polar orthorhombic HfO2 (Pca21, no. 29), defect pair of an interstitial H atom and a substitutional La impurity at the Hf site, charge +1, spin 1/2, about C1 symmetry, nucleus: Hf with 7 O at 2.02 to 2.29 Å, 2.09 Å from the atom with the most spin by r2SCAN on HSE06 geometries (remark: a lower, rearranged state exists; the electron may be partly the host's own; the isotropic part lacks core polarization) → isotropic component of the ¹⁷⁷Hf hyperfine tensor -21.6 MHz, ¹⁷⁷Hf anisotropic hyperfine parameter b (A∥ = a + 2b) -0.90 MHz